According to r2SCAN, orthorhombic AuNi₁₄Rh in Amm2 has a resistivity times mean free path along worst axis of 11.9 ×10⁻¹⁶ Ω m² and a spin polarisation of current of 49 %.

According to r2SCAN, tetragonal AuHf₂Rh₂ in P4/mbm has a resistivity times mean free path along worst axis of 23.5 ×10⁻¹⁶ Ω m².